| compound | symmetry | case | method | remark | result |
|---|---|---|---|---|---|
| added W atom in a-TiSi | - | atom relaxed after insertion at the largest voids, unweighted mean over sites | r2SCAN | a learned potential made the glass | Bader charge of W (at rest) -0.34 e; Bader volume of W (at rest) 18.5 Å³; magnetic moment of W (at rest) 0.0 μB; distance from W to its nearest atom (at rest) 2.43 Å |
| single W adatom on free-standing monolayer h-BN with one B monovacancy under 4% biaxial tensile strain | - | at its landing site | r2SCAN+rVV10 | - | Bader charge of W 1.49 e; Hirshfeld moment of W 2.48 μB; net spin moment 3 μB; shortest W-N distance 1.94 Å |
| substitutional W on the Ta site in amorphous Ta4N | - | unweighted average over sites | r2SCAN | a learned potential made the glass | Bader charge of W -0.38 e; Bader volume of W 19.3 Å³; magnetic moment of W 0.0 μB; distance from W to its nearest atom 2.13 Å |
| adsorbate-free W (110) facet | - | surface W atom (bonded to 10 W, and to F of the adsorbate; level with the adsorbate-free surface's top heavy atom; one of 4 alike) beside the adsorbed product of the step WF6 → WF5* + F*, adsorbate coverage of 0.88 per nm² | r2SCAN on r2SCAN+rVV10 geometries | the product may have lower forms | Bader charge of W (ground state) 0.25 e; Bader charge of W (with the core hole, counting its charge) -0.28 e; range of the initial-state W 4f7/2 shifts over the like atoms (highest less lowest) 0.08 eV |
| single-atom W on a free-standing graphene monolayer with a C divacancy | - | at its landing site | r2SCAN+rVV10 | - | Bader charge of W 1.59 e; Hirshfeld moment of W 0.21 μB; net spin moment 0 μB; shortest W-C distance 2.03 Å |
| TiSi2 | Fddd | vacancy-assisted W migration, substitutional on the Ti site, paired with V_Ti, lattice parameters a < b < c | r2SCAN | - | Bader charge of W (at the transition state) 0.08 e; magnetic moment of W (at the transition state) 0.61 μB; relaxation volume (at the transition state) 4.6 Å³; shortest W-Si distance (at the transition state) 2.36 Å |
| tungstenite (WS2) | P63/mmc | Vac_{W}–Vac_{S} complex, 2H polytype, at the measured lattice, charge 0, atom: W with 5 S at 2.28 to 2.42 Å, 2.3 Å from the defect | r2SCAN | - | Bader charge of W (ground state) 1.34 e; change in the Bader charge of W (from the perfect crystal) -0.02 e |
| AlNi | Pm-3m | vacancy-assisted W migration, substitutional on the Al site, paired with V_Al | r2SCAN | - | Bader charge of W (in the lowest state) 0.54 e; magnetic moment of W (in the lowest state) 0.0 μB; relaxation volume (in the lowest state) -2.0 Å³; shortest W-Ni distance (in the lowest state) 2.45 Å; shortest W-Al distance (in the lowest state) 2.90 Å |
| Ru | P63/mmc | W_{Ru} | r2SCAN | - | Bader charge of W 0.90 e; magnetic moment of W 0.0 μB; relaxation volume 2.3 Å³; shortest W-Ru distance 2.65 Å |
| lone tungsten atom on a free-standing one-layer 1H-WSe2 membrane with one missing Se atom in the top face | - | at the site where it settles coming from above | r2SCAN+rVV10 | - | Bader charge of W 0.33 e; Hirshfeld moment of W 1.52 μB; net spin moment 2 μB; shortest W-W distance 2.51 Å |
| W(110)/m-HfO2(010)/W(110) stack with 5.6 extra O atoms per nm² | - | W atom (bonded to 1 O at 2.17 Å and 10 W at 2.68 to 3.21 Å; bonded to the added O; 4.4 Å into the electrode from the electrode's outer plane) at interstitial O (3.5 Å into the electrode from the electrode's outer plane) in a stack | r2SCAN | one small model of the interface | Bader charge of W (ground state) 0.19 e |
| (101) face of alpha-cristobalite SiO2 carrying 4.9 hydroxyls per square nanometre as single silanols | - | W atom (in F4HW; bonded to H and 4 F, and to 2 O of the surface) of the adsorbed product of the step O-WF5* + Si2H6 → O-WHF4* + SiH2(SiH3)F (earlier: WF6 binds at O-H and loses F as HF), adsorbate coverage of 0.61 per nm² | r2SCAN on r2SCAN+rVV10 geometries | the product may have lower forms | Bader charge of W (ground state) 3.06 e |
| bare α-Al2O3 (0001) substrate | - | W atom (bonded to 4 N, and to 2 O of the surface) of intact adsorbed W(NtBu)2(NMe2)2, adsorbate coverage of 0.73 per nm² | r2SCAN on r2SCAN+rVV10 geometries | - | Bader charge of W (ground state) 2.49 e |
| Ta4N3 | I4/mmm | W migration by the vacancy mechanism, an ordered alloy, on Ta's site, paired with a vacancy of Ta | r2SCAN | - | Bader charge of W (in the lowest state) 0.95 e; magnetic moment of W (in the lowest state) 0.0 μB; relaxation volume (in the lowest state) -5.4 Å³; shortest W-N distance (in the lowest state) 2.07 Å |
| ZrN | Fm-3m | W diffusing interstitially | r2SCAN | - | Bader charge of W (in the lowest state) 0.44 e; magnetic moment of W (in the lowest state) 0.0 μB; relaxation volume (in the lowest state) 26.3 Å³; shortest W-N distance (in the lowest state) 2.02 Å; shortest W-Zr distance (in the lowest state) 2.28 Å |
| Al | Fm-3m | W_Al at the ISF on the (111) plane | r2SCAN (VASP) | a relaxation didn't converge | Bader charge of W (on the site nearest the fault plane) -3.5 e; shortest W-Al distance (on the site nearest the fault plane) 2.780 Å; displacement of W off its site (on the site nearest the fault plane) 0.03 Å; Bader charge of W (far from the fault) -3.7 e; shortest W-Al distance (far from the fault) 2.773 Å; displacement of W off its site (far from the fault) 0.00 Å |
| substitutional W on the Ru site in amorphous Ru80P20 | - | unweighted average over sites | r2SCAN | a learned potential made the glass | Bader charge of W 0.95 e; Bader volume of W 13.5 Å³; magnetic moment of W 0.0 μB; distance from W to its nearest atom 2.50 Å |
| ScAl3 | Pm-3m | vacancy-assisted W migration, substitutional on the Al site, paired with V_Al | r2SCAN | - | Bader charge of W (at the transition state) -1.95 e; magnetic moment of W (at the transition state) 0.0 μB; relaxation volume (at the transition state) -1.3 Å³; shortest W-Al distance (at the transition state) 2.53 Å; shortest W-Sc distance (at the transition state) 2.76 Å |
| adsorbate-free Co (0001) facet | - | W atom (in C5O5W; bonded to 5 C, and to 3 Co of the surface) of reacted W(CO)6 (split into C5O5W (on Co) and CO (on Co)), adsorbate coverage of 1.19 per nm² | r2SCAN on r2SCAN+rVV10 geometries | other products may be lower | Bader charge of W (ground state) 1.36 e; Bader charge of W (with the core hole, counting its charge) 0.98 e; adsorbate's gain of Bader electrons with the core hole (which overstates the charge transfer) 1.04 |
| 2H-WSe2 | P63/mmc | Cl on Se's site next to N on Se's site, 2H polytype, at the measured lattice, charge 0 | r2SCAN | - | Bader charge of W (mean over 3 atoms 1.8 Å from the defect's centre) 1.36 e; Bader charge of Se (mean over 6 atoms 3.5 Å from the defect's centre) -0.56 e; Bader charge of Se (mean over 4 atoms 3.8 Å from the defect's centre) -0.54 e; Bader charge of Se (mean over 2 atoms 3.9 Å from the defect's centre) -0.54 e |
| Ti2CN | I41/amd | W_{Ti}, ordered alloy | r2SCAN | - | Bader charge of W 1.83 e; magnetic moment of W 0.0 μB; relaxation volume 0.9 Å³; shortest W-C distance 2.06 Å; shortest W-N distance 2.14 Å |
| added W atom in a-Ru70Ta30 | - | atom relaxed after insertion at the largest voids, unweighted mean over sites | r2SCAN | a learned potential made the glass | Bader charge of W (at the easiest hop's saddle) 0.52 e; Bader volume of W (at the easiest hop's saddle) 15.4 Å³; magnetic moment of W (at the easiest hop's saddle) 0.0 μB; distance from W to its nearest atom (at the easiest hop's saddle) 2.46 Å |
| Nb4N3 | I4/mmm | W diffusing interstitially | r2SCAN | - | Bader charge of W (in the lowest state) -0.02 e; magnetic moment of W (in the lowest state) 0.0 μB; relaxation volume (in the lowest state) 19.5 Å³; shortest W-N distance (in the lowest state) 2.25 Å; shortest W-Nb distance (in the lowest state) 2.37 Å |
| pristine RuAl (110) facet | - | W atom (bonded to 5 Cl, and to Al of the surface) of intact adsorbed WCl5, adsorbate coverage of 1.00 per nm² | r2SCAN on r2SCAN+rVV10 geometries | at best metastable, as a reacted form is lower; may include a change of magnetic state | Bader charge of W (with the core hole, counting its charge) 0.95 e; local spin moment of W (with the core hole) -1.21 μB; adsorbate's gain of Bader electrons with the core hole (which overstates the charge transfer) 1.14 |